## Mn3Co4Sn (100) surface (I4/mmm, No. 139)
r2SCAN results
surface energy: 1.97 J/m²

## In2Si2O7 (indium disilicate) (C2/m, No. 12)
HSE06 results
calculated least direct gap: 4.85 eV

## Heusler Co2NbAl (Fm-3m)
r²SCAN, for the best-conducting or the mean polarisation results
remark: above a zero of ε1 at 0.51 eV that is too damped to count
energy of the lowest plasmon for the best-conducting or the mean polarisation: 16.79 eV

## Ti4Ir3 (107) surface (I4/mmm, No. 139)
r2SCAN results
surface energy: 1.82 J/m²

## K2Fe4O7 (P-31m)
Boltzmann equation in the hybrid HSE06 results
share of the lattice thermal conductivity that is tunnelling between modes at 300 K by the Boltzmann equation in HSE06: 11.96 %
mean width of the phonons, as a share of their frequency, at 300 K by the Boltzmann equation in HSE06: 3.04 %

## Na3TiSe3 (C2/m)
r²SCAN+rVV10 results
shear modulus: 12 GPa
Young's modulus: 32 GPa

## MnCoGe (Pnma)
r²SCAN+DMFT at 600 K with a fixed double counting, paramagnetic, with an assumed rate for phonons results
resistivity at 600 K by DMFT: 214 μΩ cm
paramagnet's Seebeck coefficient at 600 K by DMFT: -21 μV/K

## Tb3Mn2Co7 (R-3m, No. 166)
Meep, on r²SCAN results
wire-grid extinction ratio at 365 nm: 28.5 dB
wire-grid transmittance at 365 nm: 66 %

## Cu2GaAlTe2S2 (11-1) surface (C2, No. 5)
r2SCAN results
surface energy: 0.33 J/m²

## Mn5Ir (Cmmm, No. 65)
r2SCAN results
remark: the magnetic order is undecided
net moment: 0.50 μB per atom

## LiTaO2 (P63/mmc, No. 194)
r2SCAN results
lattice thermal conductivity along a at 300 K by the Boltzmann equation in r2SCAN: 36.02 W/(m K)
lattice thermal conductivity along b at 300 K by the Boltzmann equation in r2SCAN: 36.02 W/(m K)
lattice thermal conductivity along c at 300 K by the Boltzmann equation in r2SCAN: 8.01 W/(m K)
free path beyond which half of the heat is carried at 300 K by the Boltzmann equation in r2SCAN: 40.9 nm
mean lattice thermal conductivity with one isotope of each element at 300 K by the Boltzmann equation in r2SCAN: 26.80 W/(m K)
share of the heat-carrying phonons' scattering that is by four-phonon collisions at 300 K by the Boltzmann equation in r2SCAN: 8.3 %

## Ho2Ta2C3 (C2/m, No. 12)
r2SCAN results
remark: 4f moments left out
net moment: 0.00 μB per atom

## Ca2TaMoO6 (P21/m)
r2SCAN results
bulk modulus: 175 GPa

## CaIn2P2 (P63/mmc)
HSE06 results
calculated least direct gap: 1.34 eV
calculated band gap with spin-orbit coupling: 1.16 eV

## K2Cu2Te5 (Cmcm, No. 63)
r²SCAN+rVV10 results
shear modulus: 17 GPa
Young's modulus: 42 GPa

## RbAgHfSe3 (Cmcm, No. 63)
r²SCAN+rVV10 results
bulk modulus: 38 GPa

## Sn4As3 (R-3m)
the bands' velocities (r²SCAN, with PBEsol's spin-orbit correction) results
plasma energy in r2SCAN: 4.90 eV

## Zn2Sn2SbAs3 (C2, No. 5)
r²SCAN+rVV10 results
energy of formation: -0.19 eV per atom

## Mg5FeRh6 (P4/mmm, No. 123)
r²SCAN, for the best-conducting or the mean polarisation results
remark: above a zero of ε1 at 7.37 eV that is too damped to count
energy of the lowest plasmon for the best-conducting or the mean polarisation: 15.34 eV

## Zr4CuP (P4/mcc), compare: mixture
RPBE against the same mixture relaxed again results
energy in RPBE above the mixture of its competing phases: 64 meV per atom

## BaMg2UN4 (Fmm2)
r2SCAN results
net moment: 0.00 μB per atom

## SrZn5 (P6/mmm, No. 191)
r2SCAN results
coherence length without defects in r2SCAN: 1023 nm
London penetration depth without defects in r2SCAN: 40 nm
product of λ and the phonons' mean square energy in r2SCAN: 91 meV²
logarithmic mean energy of the phonons that couple in r2SCAN: 12.0 meV

## CsBiO2 (C2/c, No. 15)
r2SCAN results
electronic permittivity by r2SCAN: 3.62

## chalcopyrite magnesium silicon arsenide
the Wannier-Mott model (on r²SCAN's masses and permittivity) results
remark: by the Wannier-Mott model
calculated binding energy of the exciton that the optical gap counts: 0.03 eV